Computed values

crystal; system; theory; remark; result
interstitial O near the interface of orthorhombic Hf0.5Zr0.5O2(100) on amorphous Al2O3; 4.1 Å into the amorphous Al2O3 from interface 1, bonded to 3 Al at charge 0, bonded to 3 Al at charge -2; r2SCAN; "one site in one model; a metastable level in HSE06; the defect moves or rebonds away from this site; its depth differs with its charge; the same calculation in HSE06 missed its lab check"; defect charge transition energy (0/-1) above the valence band edge of orthorhombic Hf0.5Zr0.5O2 1.81 eV
O vacancy with 2 N in place of 2 O beside it near the interface of orthorhombic Hf0.5Zr0.5O2(100) on amorphous SiO2; offset 0.7 Å from interface no. 1 toward the interior of the orthorhombic Hf0.5Zr0.5O2; r2SCAN; "one site in one model; a metastable level in HSE06; involves a charge at which two N have bonded as N2 or its anion; the defect moves or rebonds away from this site; includes a wider rearrangement of the stack; the same calculation in HSE06 missed its lab check"; "defect charge transition energy (+5/+4) above the valence band edge of orthorhombic Hf0.5Zr0.5O2 0.60 eV; defect charge transition energy (+3/+2) above the valence band edge of orthorhombic Hf0.5Zr0.5O2 2.73 eV; defect charge transition energy (+2/+1) above the valence band edge of orthorhombic Hf0.5Zr0.5O2 3.16 eV"